DFT results

compound  space group  theory  remark  energy of mixing from VNi6In and NbNi6In in the P4/mmm structure [meV/atom]
tetragonal NbVNi$_{12}$In$_2$  I4/mmm, tetragonal  mBEEF  doubtful: it includes the strain energy of another functional's geometry  2.941